Calculated properties

crystal, space group, system, theory, remark, result
rutile GeO2, "P42/mnm, tetragonal", Bi-on-Ge substitution, DD-RSH-CAM, this method missed its lab check, most positive stable charge state 1 e; lowest value of q among the stable charge states -1 e
cubic MgZn3Se4, "P-43m, cubic", "C-on-Mg substitution, an ordered alloy", DD-RSH-CAM, -, most positive stable charge state 2 e; lowest value of q among the stable charge states -2 e
Zn2SnO4, P4122, Gd on Sn's site, DD-RSH-CAM, the carriers may be the host's own; a charge may not be stable; this method missed its lab check, most positive stable charge state 1 e
MgZn7Se8, F-43m, "interstitial W, an ordered alloy", DD-RSH-CAM, a lower state may be missing; this method missed its lab check, most positive stable charge state 3 e; lowest value of q among the stable charge states 0.00 e